Calculated properties

Calculations on an antimony-on-aluminum antisite in AlGa2Sb3 (space group I-4m2, No. 119) with DD-RSH-CAM yield a transition level above valence band (+2/+1) of 0.45 eV, a transition level below conduction band (+2/+1) of 0.83 eV, a transition level above valence band (+1/0) of 0.75 eV and a transition level below conduction band (+1/0) of 0.53 eV.